- Cu1 In1 Pd2 (P-6m2), lattice parameters set to Ag2CuIn values: r2SCAN meta-GGA ρ0λ along c 12.23 10⁻¹⁶ Ω m²
- MgCNi3 (Pm-3m), -2% biaxial strain in the (001) plane: DFT (PBEsol) ρ0λ along c 10.38 10⁻¹⁶ Ω m², ΔE vs. the undeformed cell 10.99 meV/atom, avg. in-plane stress (+ = tension) -8.661 GPa
- TaNbN2 (P4/mmm): r2SCAN meta-GGA ρ0λ along c 5.164 10⁻¹⁶ Ω m²
- Ru2 Si2 Y1 (I4/mmm): DFT (PBEsol) ρ0λ along c 9.351 10⁻¹⁶ Ω m²
- hexagonal close-packed La: DFT (PBEsol) ρ0λ along c 7.333 10⁻¹⁶ Ω m²
- Ag (Fm-3m), +0.75% biaxial strain in the (001) plane: r2SCAN meta-GGA ρ0λ along c 8.508 10⁻¹⁶ Ω m²
- δ-Pd2Al3: r2SCAN meta-GGA ρ0λ along c 20.10 10⁻¹⁶ Ω m²
- rock-salt TiC (Fm-3m), -1.6% biaxial strain in the (001) plane: optB88-vdW ρ0λ along c 23.25 10⁻¹⁶ Ω m²
- Ca1 Ge2 Si2 (P-3m1), lattice parameters set to CaAl2Ge2 values: DFT (PBEsol) ρ0λ along c 17.34 10⁻¹⁶ Ω m²
- C15 TaV2 (Fd-3m), (001) in-plane biaxial strain of +3%, no out-of-plane cell relaxation: DFT (PBEsol) ρ0λ along c 7.751 10⁻¹⁶ Ω m², ΔE vs. the undeformed cell 34.72 meV/atom, avg. in-plane stress (+ = tension) 11.80 GPa
- Ga3 Ni2 (P-3m1), -1% equibiaxial strain in (0001): r2SCAN meta-GGA ρ0λ along c 18.80 10⁻¹⁶ Ω m², avg. in-plane stress (+ = tension) -3.215 GPa
- LuAuSn (P63mc): DFT (PBEsol) ρ0λ along c 123.9 10⁻¹⁶ Ω m²